First-principles data

Cd2Zn3O5 (space group Cm) / PET-MAD-S 1.6 (machine-learned potential) / volume per atom: 13.3 Å³/atom
InGa₃Al₂P₆ (space group Pmm2) / HSE06 / theoretical band gap: 2.10 eV